First-principles data

compound  space group  functional  remark  energy of mixing from TaSbO5 and VSbO5 in the Pm structure [meV/atom]
TaVSb2O10  Cm, monoclinic  DFT-PBEsol  doubtful: the cell and its end members may not have kept one structure  -2.623